Computed values

* CaMgO4 (P21/c), (001) surface, 10.3 Å film: r2SCAN electron affinity 1.12 eV
* Sn2PtS3Se3 (Cm), sheet, 1 layer: rVV10 (remark: doubtful) electron affinity 4.99 eV
* trigonal Sn3SSeTe (P3m1, No. 156), (11-20)-oriented surface, d_slab = 8.5 Å: PBEsol electron affinity 3.85 eV
* BiSb (P21/m), (010) surface, 6.7 Å film: PBE electron affinity 4.28 eV
* GeSi2N4 (P21/m), (010) surface, 7.4 Å film: PBE electron affinity 4.73 eV
* Ta2O5 (Cmmm), (110) surface, 7.3 Å film: RPBE electron affinity 3.86 eV; vs experimental value: Ta2O5 (phase not stated): electron affinity = 3.3 eV
* w-boron nitride, (11-20)-oriented surface, d_slab = 7.7 Å: HSE06@PBE electron affinity 2.08 eV; vs experimental value: BN (cubic, F-43m): electron affinity = -0.3 eV
* monoclinic SnPtSSe3 (C2/m, No. 12), ultrathin sheet, 1L: rev-vdW-DF2 (remark: doubtful) electron affinity 4.80 eV